DFT results

| Formula | Space group | Method | Result |
|---|---|---|---|
| NaYZn2F8 | I422 | r2SCAN meta-GGA | Zn–F nearest-neighbor distance 1.96 Å; Y–F nearest-neighbor distance 2.27 Å; Na–F nearest-neighbor distance 2.37 Å |
| MgHfCo2 | Fm-3m | r2SCAN meta-GGA | Hf–Co nearest-neighbor distance 2.67 Å; Mg–Co nearest-neighbor distance 2.67 Å |